Computed values

amorphous InGaZnO4 generated with a cooling rate of 3 K/ps, Ga atom (bonded to 4 O; 4.00 Å from the defect) at an O vacancy holding one H (charge -1; as H on metal; the missing O was bonded to 2 In and 1 Ga; nearest metals Ga at 1.5 Å, In at 1.8 Å, In at 2.3 Å, Zn at 3.1 Å and Zn at 3.2 Å) | HSE06 on r2SCAN geometries (remark: such values missed their lab check; a learned potential made the glass; it may ionize in a larger cell; metals trap two of the electrons, and in HSE06 such forms are almost never as stable as charge +1) | gallium-71 quadrupolar coupling C_Q 17.0 MHz